r2SCAN+rVV10 gives the reaction Cu(dmap)2 → C10H23CuN2O2* + H* (by C-H scission, with the H going to the surface's N; Cu(dmap)2 = bis(1-dimethylamino-2-propoxo)copper) on clean (100) surface of TiN (slab cell with a surface area of 1.78 nm²) (remark: this method missed its lab check on barriers; the adsorbed molecule has a nearly broken bond) an activation barrier from the adsorbed state of 1.39 eV.
transition-state theory on rev-vdW-DF2//r2SCAN+rVV10 predicts that the reaction Ru(EtCp)2 → C14H17Ru* + H* (by C-H scission; Ru(EtCp)2 = bis(ethylcyclopentadienyl)ruthenium) at a full inhibitor layer of (dimethylamino)trimethylsilane (bound by SiMe3(NMe2) → SiC5H14N* + ½ H2; 2.2 per nm²), less one molecule per cell, on bare ruthenium(10-10) (0.92 nm² surface unit cell, gas-phase pressure of 10 Pa) (remark: not checked against measurements; crowded by its periodic images; its electronic state is in doubt; r2SCAN+rVV10's magnetism here may be an artefact; with estimated vibrations) has an Arrhenius activation energy at 250 °C, relative to the adsorbed state of 0.42 eV and a log10 of the first-order rate constant for reaction of the adsorbed species, in s⁻¹, at 250 °C of 9.6.